Calculated properties

Formula & Symmetry & System & Method & Result \\
\hline
SrCuSeF & P4/nmm & - & PET-OMAD-S (machine-learned potential) & K_0 64 GPa \\
monoclinic Cu2SSe3SiZn & Cm & +1.6% (001) biaxial strain, out-of-plane dimension fixed & DFT-PBEsol & strain energy E_s 5.150 meV per atom; average in-plane stress (tensile positive) 2.502 GPa \\